DFT results

formula	space group	system	method	remark	result
Co-Pd-Al compound Co$_2$PdAl$_4$	I4/mmm, #139	-	r2SCAN meta-GGA	-	calculated density 5.65 g/cm^3; energy relative to competing phases 127 meV/atom; cohesive energy (E$_{coh}$) 4.47 eV per atom; Fermi-level density of states 0.37 per eV per atom
magnesium indium silicide MgInSi	Pnma, #62	-	r2SCAN meta-GGA	-	average volume per atom 21.2 Å³ per atom
manganese arsenide Mn$_3$As	Pm$\bar{3}$n, #223	-	r2SCAN meta-GGA	-	maximum on-site magnetic moment 3.41 μB; magnetization 0.69 T; absolute DOS spin polarization at E$_F$ 15 %; magnetic energy difference ΔE = E$_{other}$ − E$_{FM}$ (lowest-energy other order) -113 meV per magnetic atom
Re4IrC	Pmm2	-	r2SCAN meta-GGA	-	modulus of elasticity in shear 237 GPa; modulus of elasticity in tension 595 GPa
iron osmium oxide FeOsO$_4$	P2/c, #13	-	r2SCAN meta-GGA	-	formation energy per atom -1.27 eV per atom
ZrSnW2N6	P1	-	r2SCAN+rVV10	-	average volume per atom 15.1 Å³ per atom
NiTlCs$_2$ICl$_5$	I4/mmm, #139	-	r2SCAN+rVV10	-	magnetic moment per atom 0.00 Bohr magnetons per atom
titanium iridium fluoride TiIrF$_5$	R$\bar{3}$, #148	no spin	r2SCAN+U	-	calculated bandgap 0.00 eV
ordered ScSb$_{0.5}$As$_{0.5}$	P6$_3$/mmc, #194	-	r2SCAN meta-GGA	-	compression modulus 81 GPa
Cr$_5$Ge$_3$C	P6$_3$/mcm, #193	-	r2SCAN meta-GGA	-	maximum on-site magnetic moment 2.76 μB; magnetization 0.89 T; absolute DOS spin polarization at E$_F$ 72 %; magnetic energy difference ΔE = E$_{other}$ − E$_{FM}$ (lowest-energy other order) -28.1 meV per magnetic atom
tungsten nickel phosphide WNi$_3$P$_4$	P$\bar{1}$, #2	-	r2SCAN+rVV10	-	average volume per atom 13.1 Å³ per atom
yttrium indium nitride YIn$_4$N$_5$	Pmn2$_1$, #31	-	r2SCAN meta-GGA	-	formation energy per atom -0.44 eV per atom
FeBSe3	Pnma	-	r2SCAN+rVV10	-	formation energy per atom -0.15 eV per atom
Ti-V-Mo-Al compound Ti$_8$VMo$_3$Al$_4$	Pmm2, #25	-	r2SCAN meta-GGA	-	magnetic moment per atom 0.00 Bohr magnetons per atom
AuSr$_3$PO$_2$	P$\bar{3}$, #147	-	r2SCAN meta-GGA	-	average volume per atom 20.7 Å³ per atom
Bi3Sb5Te2Se7S3	P21/m	(001) surface	r2SCAN+rVV10	-	surface energy σ 0.13 J/m^2
Co7Ge	Cmcm	-	r2SCAN meta-GGA	-	energy relative to competing phases 62 meV/atom; Fermi-level density of states 0.75 per eV per atom
MgVSiO4	P4122	-	r2SCAN meta-GGA	-	calculated bandgap 2.67 eV
ReIr	Pmma	(001) surface	r2SCAN meta-GGA	-	electron work function 5.11 eV
Ta3WCoNi3B4	Pm	-	r2SCAN meta-GGA	-	compression modulus 305 GPa
neodymium copper oxide Nd$_2$Cu$_2$O$_5$	Pbam, #55	-	r2SCAN meta-GGA	4f moments left out	maximum on-site magnetic moment 0.52 μB; magnetization 0.00 T; magnetic energy difference ΔE = E$_{other}$ − E$_{FM}$ (lowest-energy other order) -98 meV per magnetic atom
Ta-Mn-Co-Al compound Ta$_4$Mn$_5$CoAl$_2$	C2/m, #12	(112) surface plane	r2SCAN meta-GGA	-	surface energy σ 2.65 J/m^2
bismuth ruthenium oxide BiRuO$_5$	R$\bar{3}$c, #167	-	r2SCAN+rVV10	the magnetic order is undecided	magnetic moment per atom 0.13 Bohr magnetons per atom
titanium tin oxide TiSnO$_4$	Cmmm, #65	-	HSE06 hybrid DFT	-	calculated bandgap 3.40 eV
titanium chromium aluminum nitride Ti$_7$CrAl$_4$N$_4$	P6$_3$mc, #186	double counting: following, bands: pbesol, kelvin: 600	PBEsol+DMFT at 600 K, paramagnetic	-	DMFT spectral gap in the paramagnetic state 0.0 eV
iron palladium arsenide FePdAs	P2$_1$/m, #11	-	r2SCAN meta-GGA	-	calculated density 8.97 g/cm^3; energy relative to competing phases 51 meV/atom; cohesive energy (E$_{coh}$) 4.07 eV per atom; Fermi-level density of states 0.45 per eV per atom
titanium iron antimonide Ti$_{10}$FeSb$_5$	I422, #97	-	r2SCAN meta-GGA	-	stabilisation energy of spiral magnetic order with respect to the lowest-energy collinear order 0.0 meV per magnetic atom; deviation from collinearity of the nearest mutually rotated spins in the spin spiral 0.00 deg; turn angle per unit length of the magnetic spiral 0 ° per nm
Pr$_5$As$_2$O$_{10}$Cl (001) surface	C2/m, #12	another cut	r2SCAN+rVV10	may be polar	surface energy σ 0.76 J/m^2
ZrN$_2$O$_5$	P2, #3	-	r2SCAN+rVV10	-	calculated density 2.50 g/cm^3; energy relative to competing phases 156 meV/atom; cohesive energy (E$_{coh}$) 5.14 eV per atom
Hf-Os-Ir-Ga compound HfOsIrGa	F$\bar{4}$3m, #216	-	r2SCAN+rVV10	-	compression modulus 251 GPa
strontium tin niobium nitride SrSnNbN$_3$	Pnma, #62	-	r2SCAN meta-GGA	-	magnetic moment per atom 0.00 Bohr magnetons per atom
Ru-Pd-Be compound RuPd$_{15}$Be$_{16}$	Fm$\bar{3}$m, #225	-	r2SCAN meta-GGA	-	average volume per atom 11.1 Å³ per atom